Simulation summary

DFT-LDA predicts that Ge3C (P3m1) has a DOS within ~0.2 eV of E_F of 0.149 states/eV per atom.

PET-OMAD-S (machine-learned potential) predicts that GaP (R-3m) has a compression modulus of 73 GPa. When GaP (zincblende, F-43m) is measured, the bulk modulus is 91 GPa.

PBEsol+D3(BJ) gives AuAg3In2 (P-6m2) a calculated E_gap of 0.00 eV.

SCC-DFTB (tight binding) predicts that 2H-Si (under biaxial strain of +1.5% in the (0001) plane) has a direction-averaged hole mass m_h (harmonic mean) of 0.183 m_e, an E_strained − E_unstrained of 6.299 meV atom⁻¹ and an average in-plane stress (tensile positive) of 3.235 GPa. In the lab, unstrained Si (phase not stated) shows a hole mass of 0.56 m_e (4.2 K).

DFT (PBE) predicts that Ni2Ag3Cu2Ga (Pmmm) (-3% biaxial strain in the (001) plane, other dimensions held) (remark: doubtful) has an E_strained − E_unstrained of 25.21 meV atom⁻¹ and an average in-plane stress (tensile positive) of -9.396 GPa.

DFT (PBE) predicts that FeGa2 (P4/mmm) has a softest optical mode frequency at q = 0 (negative if unstable) of 86.79 cm⁻¹.

HSE06@PBE predicts that PbSi4C7 (P-6) has a calculated lowest direct band-gap energy E_dir of 0.733 eV.

MACE-MPA-0+D3(BJ) (machine-learned potential) predicts that Ga4TeSe2S (P3m1) (P3m1 site ordering, fraction of unlike pairs = 12%) has a compression modulus of 31 GPa.

DFT (PBEsol) gives Ga3AsSb2 (Imm2) (under biaxial strain of +2.4% in the (001) plane) a lattice parameter a of 4.333 Å, a unit-cell parameter b of 12.97 Å, a unit-cell parameter c of 5.820 Å, a density of 5.355 g/cm^3, a mean nearest-neighbour distance of 2.550 Å and a shortest As–neighbor distance in the first coordination shell of 2.488 Å.

DFT (PBE) gives a sheet of CdI2 a VBM depth below vacuum of 6.41 eV.

DFT (PBE) predicts that Be3Zn3S4Se2 (Cm) ([001] axis strained uniaxially by +1%) has a longest S–neighbour distance in the first coordination sphere of 2.388 Å and a mean transverse normal strain of -0.258 %.

r²SCAN+rVV10 predicts that SrPbTi2O6 (P4/mmm) (under biaxial strain of -1% in the (001) plane) has a calculated E_gap of 2.29 eV. As measured, Pb0.5Sr0.5TiO3 (alloy) has an optical gap of 3.55 eV (film).

DFT (PBEsol) gives IrCo7Si4 (Pmm2) a magnetic moment of 0.07 Bohr magnetons per atom.

rVV10+U gives BaSrZrPbO6 (Pmmm) a calculated E_gap of 1.38 eV.

DFT (PBEsol) gives PtIrGe2 (Pmc21) a lattice parameter a of 3.675 Å, a unit-cell parameter b of 6.180 Å, a unit-cell parameter c of 5.542 Å, a density of 14.05 g/cm^3, a mean nearest-neighbour distance of 2.468 Å and a shortest Ir–neighbor distance in the first coordination shell of 2.466 Å.

MACE-MPA-0 (machine-learned potential) gives Y4P2Se3 (P-6m2) (remark: without LO-TO splitting) a top zone-centre optical mode of 231 cm⁻¹.

EAM (force field) predicts that CoPdNi (P3m1) has a compression modulus of 160 GPa.

DFT (PBEsol) predicts that NaLaZr2O6 (Pmma) (Pmma site ordering, fraction of unlike pairs = 33%) has a volume of 13.3 Å³ per atom.

HSE06@PBE gives Pb2SO5 (C2/m) (under biaxial strain of -1% in the (001) plane) a calculated E_gap of 4.29 eV.

WC gives a free-standing 2D crystal of CoCl2 (uniaxially strained by +4% along a shortest lattice vector, transverse dimensions unchanged) a magnetic moment of 1.00 Bohr magnetons per atom.

DFT (PBEsol) predicts that Pb2ZrTiO6 (P4mm) has a volume of 13.5 Å³ per atom.

r2SCAN meta-GGA gives Ti3CN2 (P-3m1) (remark: without LO-TO splitting) a top zone-centre optical mode of 659 cm⁻¹.

PET-MAD-S 1.6 (machine-learned potential) predicts that Sr2PtPd3As4 (Cm) (biaxially strained by +2.4% in the (001) plane, cell otherwise fixed) has an E_strained − E_unstrained of 12.17 meV atom⁻¹ and an average in-plane stress (tensile positive) of 3.692 GPa.

MACE-MPA-0 (machine-learned potential) predicts that KBa3Ru2O9 (P63/mmc) has a volume of 17.8 Å³ per atom.

DFT (PBE) predicts that TaRuRhCo (Pmmm) has a shear sound speed (polycrystalline) of 3.203 km/s and a Debye characteristic temperature from elastic data of 441.7 K.

DFT-LDA predicts that LaAlPAs (P3m1) (remark: without LO-TO splitting) has a top zone-centre optical mode of 336 cm⁻¹.

DFT (PBE) gives InAlPAs (P3m1) a softest optical mode frequency at q = 0 (negative if unstable) of 68.88 cm⁻¹.

PBEsol+U gives a free-standing 2D crystal of ordered W0.5Mo0.5O3 (uniaxial strain ε_xx = +1%, x ∥ shortest lattice vector) an electron effective mass of 0.33 m_e.

CHGNet 0.3.0 (machine-learned potential) predicts that Fe7Ge4 (P-6m2) (under biaxial strain of -1% in the (11-20) plane) has a volume of 12.9 Å³ per atom.

PET-MAD-S 1.6+D3(BJ) (machine-learned potential) predicts that ordered W0.5Mo0.5Se2 (P-6m2) has an E_form of -0.69 eV per atom.

HSE06@PBE predicts that NaBiSSe (I41md) (under biaxial strain of -1.5% in the (110) plane) (remark: doubtful: the k-points may have missed a band edge, or a crossing of bands) has a calculated E_gap of 0.99 eV.

DFT (PBEsol) gives ordered Na2S0.5Se0.5 (P4/mmm) (under biaxial strain of +1% in the (001) plane) a perpendicular strain ε_⊥ along the (001) normal of -0.619 %.